We ran r²SCAN on Mg10Cd4SnTe16 (space group Imm2) and found that its ion-clamped dielectric constant is 6.05.
We ran r²SCAN on BaSrY26Zn5S23 (space group P4/mmm) and found that its atomic volume is 22.4 Å^3/atom.
When a (10-14)-oriented CrTiN2 surface (space group R-3m) (sites: 1) is calculated with RPA, on RPBE's structures, the adsorption energy ΔE_ads of H at the random-phase approximation (RPA) level is 0.15 eV, the OH adsorption energy (RPA) is -0.72 eV and the RPA relative adsorption energy Ead(H) − Ead(OH) is 0.87 eV.
When full-Heusler Fe2TiSn is calculated with r²SCAN, the largest atomic magnetic moment is 2.19 Bohr magnetons, the magnetization is 0.00 T and the spin polarization ratio at the Fermi energy (absolute value) is 0.00 %.
We ran r²SCAN on Re7CN2 (space group P6_3/mmc) and found that its G is 234 GPa and its Young's modulus is 592 GPa.
We ran r²SCAN on Ba2HfZrN4 (space group I-4) and found that its B0 is 88 GPa.
When RbMnZnAs2 (space group P4_2/mmc) is calculated with r²SCAN, the crystal density is 4.81 g/cc, the decomposition energy (negative if stable) is -18 meV atom⁻¹, the cohesive energy of the solid is 2.79 eV atom⁻¹ and the total density of states (TDOS) at EF is 0.24 per eV per atom.
We ran r²SCAN on Y3Au3Sb4 (space group I-43d) and found that its G is 43 GPa and its Young's modulus is 110 GPa.
We ran r²SCAN on NbMnCo3Si (space group R3m) and found that its atomic volume is 12.3 Å^3/atom.
When ZnBe3Te4 (space group P-4m2) is calculated with r²SCAN, the G is 37 GPa and the Young's modulus is 91 GPa.
We ran r2SCAN+rVV10 on the (114) surface of Ba2PdHO2 (space group Immm) and found that its specific surface energy is 0.97 J/m^2.
We ran r²SCAN on Ba2CaWO6 (space group Fm-3m) and found that its magnetic moment per atom is 0.00 μB/atom.
We ran r²SCAN on La16FeIr7O48 (space group P-1) (remark: the magnetic order is undecided) and found that its magnetic moment per atom is 0.07 μB/atom.
When Fe5O6 (space group P1) is calculated with r2SCAN+U+rVV10, the atomic volume is 10.5 Å^3/atom.
When a (0001)-oriented CuBi2Sb2 surface (space group R-3m) is calculated with r2SCAN+D4, the specific surface energy is 0.28 J/m^2.
We ran r²SCAN on KTa4C3N2 (space group R-3m) and found that its Wulff-averaged surface energy is 0.97 J/m^2, its dominant facet family's share of the equilibrium crystal shape (ECS) area is 55 %, its degree of flatness of the equilibrium particle shape is 2.18, its elongation of the Wulff shape is 1, its Wulff shape sphericity Ψ is 0.77 and its 5 nm particle formation energy is -0.691 eV atom⁻¹.
When Mg2CdS3 (space group P3m1) is calculated with HSE, the computed energy band gap is 2.75 eV.
We ran r²SCAN on W2Os (space group P42/mnm) and found that its formation energy per atom is 0.01 eV atom⁻¹.
When LaCoN2 (space group P4/nmm) is calculated with r²SCAN, the formation energy per atom is -0.72 eV atom⁻¹.
When the (111) surface of B-V2O5 (space group C2/c) is calculated with the study of adsorption in HSE06+D4 (starting from r2SCAN+rVV10's structures), the hydrogen adsorption energy E_ads at the HSE06-D4 level is -1.51 eV.
We ran HSE on HgInAlSiAs4 (space group I-4) and found that its computed energy band gap is 1.08 eV.
When Ir2Ga2Sn (space group Pbcn) is calculated with r²SCAN, the crystal density is 12.74 g/cc, the decomposition energy (negative if stable) is 35 meV atom⁻¹, the cohesive energy of the solid is 5.01 eV atom⁻¹ and the total density of states (TDOS) at EF is 0.10 per eV per atom.
When MoZn4In8Sn3Sb15O (space group Pm) is calculated with HSE, the computed energy band gap is 0.00 eV.
We ran r2SCAN+rVV10 on GaOF (space group Pmmn) and found that its crystal density is 5.46 g/cc, its decomposition energy (negative if stable) is 64 meV atom⁻¹ and its cohesive energy of the solid is 4.69 eV atom⁻¹.
We ran GGA-PBEsol on ZrSiO4 (space group Ia-3d) and found that its formation energy per atom is -2.97 eV atom⁻¹. In experiments on ZrSiO4 (phase not stated), the formation enthalpy is -2036 kJ/mol (298 K).
We ran r2SCAN+rVV10, harmonic on LiCaAs (space group P6_3/mmc) and found that its minimum optical phonon frequency at q = 0 (r2SCAN, imaginary given as negative) is 77 1/cm, its highest optical phonon frequency at the Gamma point calculated with r2SCAN without LO/TO splitting is 442 1/cm, its r2SCAN minimum phonon frequency ω_min over cell-doubling modes (< 0 if imaginary) is -71 1/cm, its frequency of the most unstable phonon mode from r2SCAN (negative, or 0 if all modes are stable) is -71 1/cm and its maximum phonon frequency (r2SCAN) is 465 1/cm.
We ran HSE on Ge4SiS6 (space group Cc) and found that its computed energy band gap is 2.18 eV.
When BaCuO2 (space group P42/mmc) is calculated with r2SCAN+U, the atomic volume is 15.1 Å^3/atom.
We ran HSEsol on TlAg4Mg8Ga3Se16 (space group P-4m2) and found that its magnetic moment per atom is 0.00 μB/atom.
When a (10-11)-oriented NaSrAs surface (space group P-62m) is calculated with r²SCAN (remark: may be polar), the specific surface energy is 0.68 J/m^2.
We ran r²SCAN on Nb2AuC (space group P-3m1) and found that its atomic volume is 15.1 Å^3/atom.
We ran r²SCAN on Na3Ge3TaSi2O14 (space group P321) and found that its self-trapping energy of the hole polaron is 1.57 eV and its depth of the hole polaron level is 3.18 eV.